First-principles data

According to r2SCAN+rVV10, a top Al atom (originally bonded to 5 F) carrying 1 PEt3 on five-coordinate site of α-AlF3(01-12) (cell area 1.92 nm²) has a Bader charge of the Al atom of 2.60 e, a total Bader charge on the ligands of 0.15 e, an outward atomic displacement of Al of 0.32 Å, a shortest bond distance from the Al atom to the surface of 1.80 Å and a number of bonds anchoring the aluminum atom to the surface that remain of 5.